DFT results

1. TlErS₂(0001) on a WSe₂(0001) substrate: r²SCAN+rVV10 work of separation 0.199 J/m², shortest distance across 3.62 Å, interface dipole 0.0274 eV
2. Pnnm CrB4(101) on I4/mcm Cr5B3(001): r²SCAN+rVV10 work of separation 5.76 J/m², shortest distance across 2.05 Å, contact potential 0.943 eV
3. Fm-3m Ag(100) on C2/c Y2SiO5(10-1): r²SCAN+rVV10 (remark: this method failed a lab check: work of separation) work of separation 0.690 J/m²
4. P3121 Te(10-10) on Fm-3m BaF2(110): r²SCAN+rVV10 work of separation 0.366 J/m², shortest distance across 3.04 Å, interface dipole 0.959 eV
5. CaTiSiO₅(100) on a CaCd₂Sb₂(01-11) substrate, fit 2: r²SCAN+rVV10 work of separation 0.612 J/m², shortest distance across 2.23 Å, interface dipole -0.702 eV
6. TiAl(101)/Ti₂N(101) stack: r²SCAN+rVV10 work of separation 3.14 J/m², work of adhesion (at most twice the metal's surface energy) 3.14 J/m², contact angle 57.8 degrees, spacing 1.99 Å
7. P63/mmc Nb4AlC3(0001) on P4mm PbTiO3(100): r²SCAN+rVV10 (remark: this method failed a lab check: work of separation) work of separation 2.87 J/m²
8. Fm-3m Al(110) on Pnma YScO3(001): r²SCAN+rVV10 (remark: this method failed a lab check: work of separation) work of separation 1.82 J/m²